First-principles data

Calculations on an As atom (bonded to 3 H, and to Hf of the surface) of intact adsorbed AsH3 on fluorinated monoclinic HfO<sub>2</sub>(-111) surface (18.3 F/nm²) (0.76 nm⁻² coverage) with HSE06 ΔSCF on r²SCAN+rVV10 geometries (remark: not checked against measurements; the surface is metastable, as it has a lower form; a bond of the surface opens) yield a ΔBE(As 3d5/2) vs. gas-phase AsH<sub>3</sub> (reference As bonded to 3 H) of 0.31 eV.